HSE06 predicts that Bi2 Cs2 Mn1 S5 (Pnma, orthorhombic) has a theoretical direct band gap of 2.41 eV.